Relaxed structures from a DFT study of Sc on Si's site at the Si core of the 90° Shockley partial in SiC (F-43m)

They can include metastable forms and reference structures, such as a clean host or a free molecule. Learned potentials proposed many of the starting structures, and made any amorphous part.

The defect in the dipole's cell (C288ScSi287, charge +1), relaxed in r2SCAN:
576
Lattice="15.0888 -15.1411 0.0158 16.9147 15.1411 -0.0209 0 0 12.3218" pbc="T T T"
C 15.711 -12.928 0.013
Si 17.459 -12.282 0.018
C 12.056 -10.421 0.013
C 17.395 -10.396 0.011
Si 13.838 -9.784 0.013
C 8.447 -7.882 0.019
C 13.827 -7.889 0.008
Si 10.249 -7.254 0.006
Si 15.611 -7.258 0.007
C 15.649 -5.367 0.004
C 20.929 -5.377 0.006
Si 22.703 -4.784 0.022
Si 17.436 -4.734 0.002
Si 6.651 -4.631 0.01
C 22.756 -2.9 0.023
C 27.85 -2.921 0.008
C 6.64 -2.626 0.003
Si 2.89 -2.192 0.017
C 2.633 -0.305 0.04
Si 0.817 0.322 0.009
C 16.263 2.207 -0.006
C 27.268 2.154 0.007
Si 29.045 2.824 -0.004
C 12.835 4.726 0.001
C 18.151 4.736 -0.001
C 23.549 4.683 0.03
Si 25.352 5.327 0.006
Si 14.613 5.359 0
Si 19.953 5.361 0.005
C 9.344 7.243 -0.001
C 14.629 7.24 0.005
C 19.979 7.267 0.003
Si 11.107 7.851 0.019
Si 16.399 7.881 0
Si 21.775 7.907 0.008
C 11.086 9.712 0.047
C 16.368 9.769 -0.003
C 21.771 9.834 -0.002
Si 12.832 10.352 0.005
Si 18.135 10.409 -0.005
C 18.043 12.299 -0.012
Si 14.476 12.904 -0.016
Si 23.543 2.755 0.066
Si 24.527 -2.325 0.171
C 25.058 -0.502 0.607
C 26.592 -0.497 1.317
C 13.054 -12.94 1.549
C 20.021 -10.346 1.55
C 16.494 -7.886 1.547
C 21.775 -7.871 1.543
Si 12.935 -7.264 1.549
Si 18.263 -7.248 1.546
C 12.974 -5.361 1.547
C 18.295 -5.367 1.543
C 7.563 -5.282 1.55
Si 9.392 -4.698 1.531
Si 14.779 -4.737 1.544
Si 20.069 -4.75 1.545
C 20.152 -2.867 1.538
C 9.463 -2.789 1.506
C 14.883 -2.843 1.542
Si 11.339 -2.189 1.529
Si 16.7 -2.208 1.535
C 22.171 -0.381 1.487
C 11.606 -0.299 1.516
C 16.925 -0.321 1.52
Si 13.431 0.326 1.524
Si 18.756 0.311 1.495
Si 30.177 0.308 1.513
Si 8.466 0.532 1.536
C 3.258 2.238 1.543
C 13.61 2.208 1.531
C 18.952 2.199 1.525
C 8.393 2.336 1.525
Si 15.406 2.843 1.532
Si 20.791 2.805 1.532
Si 4.975 2.922 1.52
Si 10.181 2.914 1.538
C 15.483 4.729 1.539
C 20.845 4.712 1.542
C 26.244 4.663 1.54
C 10.204 4.765 1.537
Si 6.684 5.418 1.52
Si 11.978 5.365 1.544
Si 17.27 5.366 1.538
C 17.292 7.257 1.54
Si 13.746 7.864 1.546
Si 19.076 7.894 1.541
C 13.717 9.742 1.548
C 19.055 9.791 1.536
Si 15.467 10.391 1.537
Si 20.837 10.442 1.538
C 15.378 12.277 1.525
Si 17.117 12.929 1.526
C 16.894 14.819 1.522
Si 14.815 -12.298 1.554
C 14.74 -10.409 1.552
Si 11.134 -9.813 1.554
Si 16.507 -9.772 1.552
C 11.135 -7.896 1.551
Si 23.547 -7.29 1.551
Si 7.548 -7.23 1.558
C 23.546 -5.444 1.559
Si 25.296 -4.839 1.625
C 3.853 -2.806 1.555
Si 21.927 -2.271 1.552
Si 26.97 -2.332 1.555
Si 5.634 -2.109 1.612
Si 3.51 0.36 1.568
Si 26.269 2.723 1.553
Si 22.654 5.33 1.567
C 11.985 7.228 1.555
C 22.672 7.258 1.551
C 25.267 -2.997 1.715
C 5.326 -0.283 1.749
C 24.382 2.106 1.657
Si 23.92 0.231 1.869
C 9.085 -0.304 3.022
C 29.282 -0.34 3.012
Si 21.338 0.269 3.016
Si 27.404 0.261 2.964
C 15.715 -12.927 3.094
Si 17.462 -12.283 3.099
C 12.052 -10.429 3.091
C 17.393 -10.399 3.094
Si 13.836 -9.789 3.09
Si 19.143 -9.747 3.091
C 8.445 -7.885 3.096
C 13.827 -7.893 3.088
C 19.13 -7.878 3.09
Si 15.611 -7.26 3.086
Si 20.893 -7.265 3.085
Si 10.245 -7.249 3.092
C 15.651 -5.37 3.083
C 20.906 -5.41 3.086
C 10.272 -5.327 3.086
Si 22.672 -4.843 3.091
Si 12.092 -4.719 3.088
Si 17.436 -4.736 3.082
Si 6.661 -4.646 3.104
C 22.679 -3.019 3.088
C 27.853 -2.907 3.102
C 12.176 -2.813 3.092
C 17.538 -2.848 3.076
C 6.669 -2.681 3.113
Si 2.882 -2.188 3.089
Si 8.602 -2.153 3.059
Si 14.026 -2.203 3.083
Si 19.328 -2.223 3.074
C 2.633 -0.299 3.091
C 14.242 -0.315 3.078
C 19.542 -0.335 3.051
Si 0.828 0.324 3.074
Si 10.853 0.35 3.093
Si 16.079 0.322 3.067
C 10.999 2.229 3.07
C 16.267 2.207 3.068
C 21.654 2.157 3.094
C 27.244 2.159 3.066
C 5.804 2.367 3.094
Si 18.077 2.839 3.068
Si 29.034 2.813 3.063
Si 12.78 2.851 3.077
Si 7.539 2.989 3.077
C 12.839 4.728 3.083
C 18.153 4.733 3.075
C 23.545 4.681 3.128
C 7.568 4.824 3.062
Si 25.352 5.323 3.087
Si 9.337 5.399 3.078
Si 14.615 5.36 3.081
Si 19.954 5.357 3.081
C 9.34 7.249 3.081
C 14.63 7.24 3.084
C 19.979 7.264 3.08
Si 11.109 7.844 3.102
Si 16.399 7.881 3.08
Si 21.774 7.904 3.088
C 11.095 9.695 3.128
C 16.367 9.769 3.076
C 21.772 9.83 3.079
Si 12.831 10.355 3.094
Si 18.133 10.408 3.074
C 18.04 12.298 3.065
Si 14.47 12.913 3.057
Si 23.531 2.755 3.185
Si 24.36 -2.348 3.267
Si 5.989 0.518 3.265
C 23.844 -0.514 3.731
Si 8.088 0.524 4.341
C 22.303 -0.501 4.402
C 26.734 -0.384 4.548
C 13.039 -12.944 4.625
Si 14.808 -12.304 4.632
C 14.735 -10.414 4.632
C 20.023 -10.352 4.644
Si 11.152 -9.792 4.633
Si 16.502 -9.775 4.632
C 11.146 -7.885 4.628
C 16.49 -7.888 4.629
C 21.775 -7.868 4.628
Si 12.94 -7.259 4.626
Si 18.258 -7.251 4.627
Si 23.547 -7.28 4.638
Si 7.547 -7.242 4.64
C 12.98 -5.361 4.621
C 18.29 -5.373 4.625
C 23.548 -5.428 4.644
C 7.558 -5.312 4.638
Si 20.063 -4.763 4.623
Si 9.374 -4.687 4.635
Si 14.782 -4.736 4.621
C 20.138 -2.89 4.618
C 3.818 -2.829 4.627
C 9.415 -2.755 4.641
C 14.889 -2.844 4.615
Si 21.91 -2.328 4.61
Si 26.964 -2.275 4.632
Si 11.305 -2.169 4.65
Si 16.701 -2.206 4.614
Si 5.583 -2.144 4.645
C 16.92 -0.319 4.605
Si 13.43 0.335 4.637
Si 18.733 0.315 4.594
Si 30.155 0.305 4.572
C 3.248 2.232 4.635
C 13.628 2.215 4.616
C 18.939 2.204 4.612
C 8.431 2.333 4.58
Si 15.418 2.845 4.613
Si 20.77 2.818 4.618
Si 26.339 2.802 4.638
Si 4.963 2.925 4.638
Si 10.188 2.909 4.611
C 15.489 4.731 4.619
C 20.836 4.719 4.626
C 26.279 4.707 4.622
C 10.212 4.769 4.612
Si 22.646 5.337 4.649
Si 6.687 5.42 4.61
Si 11.983 5.371 4.627
Si 17.273 5.364 4.617
C 11.988 7.233 4.638
C 17.291 7.254 4.619
C 22.666 7.256 4.632
Si 13.75 7.866 4.627
Si 19.072 7.886 4.62
C 13.721 9.739 4.627
C 19.043 9.78 4.615
Si 15.468 10.395 4.616
Si 20.821 10.422 4.617
C 15.377 12.284 4.603
Si 17.118 12.931 4.603
C 16.894 14.822 4.587
Si 25.305 -4.827 4.683
C 25.282 -2.976 4.739
C 5.167 -0.282 4.731
C 11.573 -0.28 4.681
Si 3.418 0.339 4.657
C 24.555 2.14 4.741
Si 24.989 0.256 4.954
C 7.817 -0.291 6.003
Si 21.511 0.26 6.045
Si 8.326 -2.151 6.112
Si 19.34 -2.219 6.149
C 14.291 -0.319 6.15
C 19.627 -0.336 6.096
C 29.361 -0.343 6.126
Si 16.091 0.322 6.143
Si 27.567 0.259 6.081
C 21.685 2.158 6.136
Si 7.579 2.953 6.125
C 7.574 4.802 6.139
C 18.037 12.298 6.149
Si 14.475 12.905 6.144
C 15.708 -12.929 6.177
Si 17.453 -12.283 6.181
C 12.055 -10.423 6.173
C 17.392 -10.397 6.176
Si 13.837 -9.785 6.172
Si 19.142 -9.738 6.174
C 8.447 -7.889 6.18
C 13.827 -7.89 6.167
C 19.136 -7.865 6.17
Si 10.247 -7.255 6.169
Si 15.61 -7.257 6.167
Si 20.904 -7.246 6.168
C 15.651 -5.366 6.162
C 20.929 -5.376 6.168
C 10.282 -5.341 6.158
Si 22.703 -4.784 6.183
Si 6.607 -4.705 6.175
Si 12.1 -4.729 6.16
Si 17.436 -4.732 6.162
C 22.756 -2.9 6.183
C 27.85 -2.92 6.168
C 6.535 -2.812 6.173
C 12.204 -2.835 6.154
C 17.542 -2.843 6.155
Si 2.88 -2.196 6.177
Si 14.042 -2.205 6.155
C 2.619 -0.309 6.202
Si 0.808 0.321 6.17
Si 6.045 0.371 6.2
C 16.272 2.209 6.154
C 27.266 2.154 6.167
C 5.873 2.264 6.158
C 11.07 2.343 6.154
Si 18.076 2.843 6.152
Si 23.542 2.754 6.226
Si 29.043 2.823 6.156
Si 12.824 2.897 6.157
C 18.151 4.733 6.16
C 23.548 4.68 6.19
C 12.865 4.761 6.165
Si 25.352 5.323 6.167
Si 9.341 5.394 6.151
Si 14.63 5.377 6.162
Si 19.949 5.354 6.165
C 9.341 7.244 6.159
C 14.638 7.253 6.166
C 19.968 7.252 6.163
Si 11.106 7.853 6.18
Si 16.403 7.887 6.16
Si 21.758 7.884 6.169
C 11.085 9.713 6.208
C 16.368 9.773 6.157
C 21.737 9.788 6.16
Si 12.832 10.353 6.166
Si 18.132 10.408 6.155
Si 24.527 -2.325 6.331
Si 10.91 0.499 6.284
C 25.058 -0.502 6.768
Si 8.809 0.52 7.333
C 26.592 -0.497 7.478
C 9.422 -2.739 7.619
C 22.169 -0.381 7.648
C 8.448 2.329 7.639
C 13.05 -12.94 7.71
Si 14.81 -12.298 7.715
C 14.737 -10.409 7.712
C 20.029 -10.368 7.703
Si 11.133 -9.815 7.715
Si 16.502 -9.77 7.712
C 11.136 -7.899 7.709
C 16.491 -7.884 7.707
C 21.775 -7.876 7.704
Si 12.936 -7.267 7.707
Si 23.546 -7.29 7.712
Si 7.549 -7.24 7.721
Si 18.26 -7.244 7.707
C 12.978 -5.366 7.701
C 18.294 -5.364 7.703
C 23.545 -5.444 7.72
C 7.56 -5.307 7.709
Si 9.377 -4.677 7.673
Si 14.781 -4.737 7.702
Si 20.069 -4.748 7.707
C 20.151 -2.865 7.698
C 3.833 -2.811 7.722
C 14.891 -2.843 7.697
Si 21.927 -2.271 7.713
Si 26.969 -2.332 7.716
Si 5.619 -2.154 7.727
Si 11.35 -2.168 7.676
Si 16.704 -2.205 7.693
C 11.757 -0.311 7.722
C 16.936 -0.318 7.678
Si 3.47 0.347 7.737
Si 13.505 0.324 7.705
Si 18.761 0.312 7.654
Si 30.17 0.308 7.673
C 3.262 2.23 7.704
C 13.643 2.214 7.697
C 18.955 2.2 7.687
Si 26.268 2.722 7.714
Si 15.423 2.849 7.697
Si 20.792 2.804 7.693
Si 4.983 2.903 7.687
Si 10.199 2.953 7.683
C 15.493 4.734 7.701
C 20.844 4.709 7.703
C 26.244 4.662 7.702
C 10.218 4.797 7.7
Si 22.654 5.325 7.729
Si 6.69 5.412 7.678
Si 11.99 5.382 7.703
Si 17.275 5.368 7.7
C 11.991 7.242 7.717
C 22.67 7.25 7.711
C 17.292 7.258 7.702
Si 13.751 7.872 7.707
Si 19.074 7.89 7.702
C 13.718 9.747 7.71
C 19.047 9.787 7.698
Si 15.467 10.393 7.698
Si 20.826 10.429 7.699
C 15.376 12.277 7.687
Si 17.113 12.929 7.688
C 16.882 14.818 7.68
Si 25.295 -4.839 7.786
C 5.359 -0.264 7.775
C 24.381 2.106 7.818
C 25.267 -2.997 7.876
Si 23.919 0.231 8.029
C 9.075 -0.27 9.048
Si 27.403 0.261 9.126
Si 19.142 -9.748 9.244
C 13.827 -7.893 9.248
C 19.129 -7.879 9.243
Si 15.61 -7.259 9.247
Si 20.893 -7.267 9.244
Si 10.245 -7.248 9.244
C 15.65 -5.369 9.243
C 20.905 -5.412 9.246
C 10.274 -5.324 9.226
Si 12.098 -4.726 9.237
Si 17.435 -4.734 9.243
Si 6.663 -4.648 9.25
C 22.678 -3.019 9.249
C 12.194 -2.829 9.231
C 17.538 -2.846 9.237
C 6.665 -2.687 9.243
Si 14.043 -2.203 9.237
Si 19.329 -2.221 9.236
Si 8.604 -2.121 9.188
C 2.603 -0.305 9.248
C 19.543 -0.333 9.215
C 29.28 -0.34 9.175
Si 0.81 0.323 9.231
Si 10.879 0.343 9.21
Si 16.109 0.321 9.236
Si 21.339 0.269 9.178
C 11.006 2.233 9.218
C 16.276 2.209 9.237
C 27.243 2.159 9.227
C 5.838 2.326 9.243
Si 18.082 2.841 9.233
Si 29.032 2.813 9.224
Si 12.785 2.853 9.23
Si 7.575 2.96 9.181
C 12.844 4.73 9.241
C 18.156 4.734 9.239
C 7.574 4.807 9.211
Si 9.339 5.404 9.234
Si 14.618 5.361 9.24
Si 19.956 5.358 9.243
C 14.631 7.241 9.245
C 9.338 7.253 9.245
C 19.979 7.264 9.241
Si 16.399 7.881 9.242
Si 21.775 7.903 9.246
C 16.366 9.768 9.239
C 21.771 9.828 9.238
Si 18.13 10.405 9.237
C 18.034 12.294 9.229
Si 14.469 12.913 9.219
C 15.711 -12.927 9.252
Si 17.458 -12.281 9.259
C 12.052 -10.429 9.253
C 17.391 -10.399 9.25
Si 13.835 -9.789 9.252
C 8.446 -7.885 9.261
Si 22.672 -4.844 9.253
C 27.852 -2.906 9.264
Si 2.873 -2.194 9.257
C 14.304 -0.317 9.253
C 21.654 2.157 9.257
Si 23.531 2.756 9.347
C 23.545 4.681 9.291
Si 25.352 5.323 9.25
Si 11.109 7.846 9.263
C 11.094 9.697 9.291
Si 12.831 10.356 9.256
Si 24.36 -2.349 9.428
Si 5.969 0.488 9.376
C 23.844 -0.514 9.892
Si 8.275 0.538 10.489
C 22.304 -0.501 10.564
Si 5.582 -2.148 10.745
C 5.087 -0.353 10.687
C 26.735 -0.384 10.71
Si 30.154 0.305 10.736
C 8.424 2.356 10.725
Si 10.178 2.914 10.75
C 13.039 -12.943 10.786
Si 14.808 -12.303 10.793
C 14.735 -10.413 10.793
C 20.021 -10.347 10.781
Si 11.152 -9.79 10.793
Si 16.503 -9.775 10.792
C 11.145 -7.883 10.786
C 16.49 -7.888 10.788
C 21.778 -7.873 10.785
Si 12.941 -7.259 10.787
Si 18.259 -7.252 10.785
Si 23.547 -7.281 10.8
Si 7.549 -7.231 10.803
C 12.98 -5.362 10.78
C 18.289 -5.373 10.784
C 23.547 -5.428 10.806
C 7.567 -5.286 10.795
Si 20.063 -4.763 10.784
Si 25.305 -4.827 10.845
Si 9.392 -4.692 10.774
Si 14.783 -4.737 10.782
C 20.137 -2.89 10.78
C 3.82 -2.841 10.794
C 9.464 -2.777 10.753
C 14.891 -2.846 10.779
Si 21.909 -2.328 10.771
Si 26.963 -2.275 10.794
Si 11.342 -2.195 10.774
Si 16.703 -2.206 10.778
C 11.608 -0.307 10.785
C 16.931 -0.32 10.779
Si 3.402 0.347 10.805
Si 13.448 0.326 10.781
Si 18.738 0.316 10.762
C 3.251 2.236 10.782
C 13.614 2.207 10.777
C 18.942 2.206 10.777
Si 15.411 2.843 10.776
Si 20.773 2.821 10.782
Si 26.339 2.803 10.8
Si 4.973 2.925 10.802
C 15.484 4.728 10.781
C 20.839 4.723 10.788
C 26.28 4.708 10.785
C 10.214 4.769 10.77
Si 22.648 5.342 10.812
Si 6.689 5.411 10.761
Si 11.98 5.368 10.782
Si 17.271 5.363 10.78
C 11.988 7.23 10.799
C 17.291 7.253 10.781
C 22.67 7.265 10.793
Si 13.749 7.863 10.787
Si 19.073 7.887 10.781
C 13.721 9.737 10.789
C 19.046 9.779 10.777
Si 15.467 10.393 10.778
Si 20.825 10.421 10.777
C 15.376 12.283 10.765
Si 17.117 12.931 10.767
C 16.892 14.822 10.751
C 25.281 -2.976 10.901
C 24.556 2.14 10.903
Si 24.989 0.257 11.116
C 8.82 -0.226 12.21
Sc 6.312 0.243 12.247
Si 21.512 0.26 12.208
Si 27.569 0.26 12.244
Si 19.146 -9.737 12.329
C 19.137 -7.864 12.326
Si 20.905 -7.248 12.326
C 10.284 -5.342 12.317
Si 12.102 -4.732 12.322
C 12.204 -2.835 12.316
C 17.541 -2.845 12.319
Si 14.041 -2.21 12.318
Si 19.34 -2.22 12.312
Si 8.569 -2.149 12.286
C 14.269 -0.322 12.317
C 19.63 -0.337 12.261
C 29.363 -0.343 12.29
Si 16.081 0.319 12.31
Si 10.803 0.386 12.297
C 10.975 2.246 12.306
C 21.687 2.159 12.298
C 5.837 2.359 12.313
Si 18.073 2.844 12.314
Si 12.773 2.852 12.315
Si 7.539 2.97 12.276
C 7.582 4.813 12.302
Si 9.342 5.393 12.31
